Simulation summary

r2SCAN-D4//ωB97X-D3(BJ) gives gaseous Ta(NtBu)Cl3 (name: (tert-butylimido)trichlorotantalum) (remark: not checked against measurements) a vertical ionization potential of 9.22 eV, an adiabatic ionization potential of 8.77 eV, a vertical electron affinity EA_v of 0.66 eV, an EA_adiab of 1.06 eV and a VDE of the anion of 1.65 eV.
PBE0-D3(BJ)//ωB97X-D3(BJ) gives gaseous GeHMeCl2 (name: dichloro(methyl)germane) (remark: not checked against measurements) a vertical ionization potential of 10.69 eV, an adiabatic ionization potential of 10.38 eV, an EA_adiab of 0.81 eV and a VDE of the anion of 2.80 eV.
B2GP-PLYP-D3(BJ)//ωB97X-D3(BJ) predicts that gaseous WO (name: tungsten monoxide) (remark: not checked against measurements; a ground state's spin is unsure) has a vertical ionization potential of 7.89 eV and an adiabatic ionization potential of 7.88 eV.
PBE0-D3(BJ)//ωB97X-D3(BJ) gives gaseous Co(C2Me2)(CO)(NO) (name: (2-butyne)(carbonyl)(nitrosyl)cobalt) (remark: not checked against measurements) a vertical ionization potential of 7.32 eV and an adiabatic ionization potential of 7.14 eV.
r2SCAN-D4//ωB97X-D3(BJ) gives gaseous MoO2(acac) (name: (acetylacetonato)dioxomolybdenum) (remark: not checked against measurements) a vertical ionization potential of 7.36 eV, an adiabatic ionization potential of 6.92 eV and a vertical electron affinity EA_v of 1.22 eV.
B2GP-PLYP-D3(BJ)//ωB97X-D3(BJ) predicts that gaseous InMe(NHtBu) (name: (tert-butylamido)(methyl)indium) (remark: not checked against measurements) has a vertical ionization potential of 6.91 eV, an adiabatic ionization potential of 5.82 eV, a vertical electron affinity EA_v of 0.97 eV, an EA_adiab of 1.57 eV and a VDE of the anion of 1.81 eV.
B2GP-PLYP-D3(BJ)//ωB97X-D3(BJ) predicts that gaseous BCl2(StBu) (name: (tert-butanethiolato)dichloroborane) (remark: not checked against measurements) has a vertical ionization potential of 9.56 eV, an adiabatic ionization potential of 9.08 eV, an EA_adiab of 0.22 eV and a VDE of the anion of 1.31 eV.
r2SCAN-D4//ωB97X-D3(BJ) predicts that gaseous RuHCl (name: chlorohydridoruthenium) (remark: not checked against measurements; a ground state's spin is unsure) has a vertical ionization potential of 9.54 eV, an adiabatic ionization potential of 8.36 eV, a vertical electron affinity EA_v of 2.06 eV and an EA_adiab of 2.10 eV.
r2SCAN-D4//ωB97X-D3(BJ) predicts that gaseous MeNO2 (name: nitromethane) (remark: this method's mean absolute error is over its lab check's limit) has a vertical ionization potential of 11.17 eV and an EA_adiab of 0.26 eV.
B2GP-PLYP-D3(BJ)//ωB97X-D3(BJ) predicts that gaseous SnCl2(AsH3) (name: (arsine)dichlorotin) (remark: not checked against measurements) has a vertical ionization potential of 9.23 eV, an adiabatic ionization potential of 8.77 eV, a vertical electron affinity EA_v of 0.40 eV, an EA (adiabatic, anion made up of loosely associated fragments) of 1.32 eV and a VDE (fragmented anion, loosely held together) of 1.79 eV.
PBE0-D3(BJ)//ωB97X-D3(BJ) gives gaseous RhH2Cl (name: chlorodihydridorhodium) (remark: not checked against measurements; a species has a lower, rearranged form) a vertical ionization potential of 9.41 eV, a vertical electron affinity EA_v of 1.33 eV and an EA_adiab of 2.38 eV.
r2SCAN-D4//ωB97X-D3(BJ) gives gaseous RuHCl3 (name: trichlorohydridoruthenium) (remark: not checked against measurements; a ground state's spin is unsure) a vertical ionization potential of 9.11 eV, an adiabatic ionization energy (AIE) including structural rearrangement of the cation of 9.61 eV, a vertical electron affinity EA_v of 2.52 eV, an EA_adiab of 3.15 eV and a VDE of the anion of 3.25 eV.